HISS run on Sn5Te6 in C2/m finished: density of states within about 0.4 eV of the Fermi level = 0.432 states/eV per atom
r²SCAN+SOC run on Nb5Si3 (pentaniobium trisilicide) in P63/mcm finished: density of states within about 0.4 eV of the Fermi level = 0.649 states/eV per atom